HSE06 hybrid DFT gives N on O's site in bixbyite In2O3 (Ia-3) (charge +3, spin 1, about C1 symmetry, nucleus: In with 5 O at 2.09 to 2.19 Å, 2.62 Å from the atom with the most spin) a ¹¹⁵In nuclear quadrupole coupling constant of 295 MHz, a quadrupolar asymmetry parameter ηQ of 0.09, a local spin population from Voronoi analysis of 0.011 electrons, a s contribution to the site's PAW-sphere spin magnetisation of -0.003 electrons, a p-orbital spin population in the atom's PAW sphere of 0.002 electrons and a d-orbital spin population in the atom's PAW sphere of 0.007 electrons.